When the reaction SnH4(g) → SnH3* + H* (dissociative adsorption) at the two atoms of one dimer (bare Si and bare Si) on clean (001) surface of silicon with 2×1 periodicity (surface cell area 2.36 nm²) is calculated with transition-state theory on rev-vdW-DF2//r²SCAN+rVV10 (remark: r2SCAN+rVV10 missed its lab check on barriers; a barrierless path may exist), the log10 of the rate of crossing the barrier in s⁻¹ (from the gas at 1 Torr, per free site, 1000 °C) is 4.3, the log10 of the rate constant of crossing the barrier in s⁻¹ (from the adsorbed state, 400 °C) is 11.9, the log10 of the rate constant of crossing the barrier in s⁻¹ (from the adsorbed state, 600 °C) is 11.9, the log10 of the rate constant of crossing the barrier in s⁻¹ (from the adsorbed state, 800 °C) is 11.9 and the log10 of the rate constant of crossing the barrier in s⁻¹ (from the adsorbed state, 1000 °C) is 12.0.
When the etch step (*O)3SiBr + H2O(g) → (*O)3Si(OH) + HBr(g) (H2O replacing Br) on hydroxylated α-cristobalite SiO2(101) (4.9 OH/nm², single silanols) (1.63 nm² supercell) is calculated with transition-state theory on HSE06-D3(BJ)//r²SCAN+rVV10 with a CCSD(T) cluster correction (remark: r2SCAN+rVV10 missed its lab check on barriers; a higher saddle may lie on the way), the log10 of the rate of crossing the barrier in s⁻¹ (from the gas at 1 Torr, per free site, 25 °C) is -8.8, the log10 of the rate of crossing the barrier in s⁻¹ (from the gas at 1 Torr, per free site, 250 °C) is -4.5, the log10 of the rate of crossing the barrier in s⁻¹ (from the gas at 1 Torr, per free site, 600 °C) is -2.2, the log10 of the rate constant of crossing the barrier in s⁻¹ (from the adsorbed state, 25 °C) is -7.6, the log10 of the rate constant of crossing the barrier in s⁻¹ (from the adsorbed state, 250 °C) is 0.5 and the log10 of the rate constant of crossing the barrier in s⁻¹ (from the adsorbed state, 600 °C) is 4.7.